First-principles data

1. Cu3BrI2 (100) (No. 44), 4.2-Å-thick slab: HSE06 hybrid DFT calculated smallest valence-to-conduction band gap at the same k-point 3.217 eV
2. yttrium indate (No. 155), neutral yttrium-site vacancy (VY), 30-atom cell, chemical potentials of the pure elements: TPSS (remark: doubtful: it includes the strain energy of another functional's geometry) E_form 13.37 eV
3. TaZnB4 (No. 47), cadmium atom occupying a zinc lattice site (CdZn), on 1 of 4 sublattice sites: DFT (PBE) near-Fermi-level density of states (DOS, window half-width ≈ 0.4 eV) 0.185 states/eV per atom
4. ordered Sc0.6In0.2Ga0.2N (No. 8): LAK (remark: doubtful: it includes the strain energy of another functional's geometry) energy relative to the composition-weighted average of Sc3In2N5 and Sc3Ga2N5 in their C2/m forms 11.38 meV atom⁻¹
5. HfZrGeTiO8 (No. 82): r2SCAN+D3(BJ)-ATM hole effective mass mh* harmonically averaged over directions 1.820 m_0
6. InAl2P3 (11-20) (No. 156), 4.0-Å-thick slab: MACE-MPA-0 (machine-learned potential) surface energy γ 0.61 J/m²
7. GaAl2As3 (No. 119), sulfur atom occupying an arsenic lattice site (SAs) (next to 2 Al and 2 Ga), x_S = 16.7%: PBE+D3 calculated largest spacing between adjacent energy levels near the Fermi level 0.938 eV, calculated E_gap (HOMO-LUMO) 0.000 eV
8. Hf2CuAl3 (No. 166), zinc atom occupying an aluminum lattice site (ZnAl), on 1 of 12 sublattice sites: DFT (PBE) near-Fermi-level density of states (DOS, window half-width ≈ 0.4 eV) 0.719 states/eV per atom